First-principles data

MACE-MPA-0+D3(BJ) (machine-learned potential) gives ZnCdO2 (P-4m2, no. 115) an average volume per atom of 14 Å^3/atom.